Calculated properties

Task: estimate the LAK on r2SCAN geometries result for a Zn atom (bonded to 5 O at 1.97 to 2.13 Å) in a-InGaZnO$_4$ obtained at a quenching rate of 3 K ps⁻¹ (defect-free, quenched sample 4) (remark: such values missed their lab check; a learned potential made the glass; the sign means little, as η is near 1).
Answer: quadrupole coupling C_Q of ⁶⁷Zn 14.2 MHz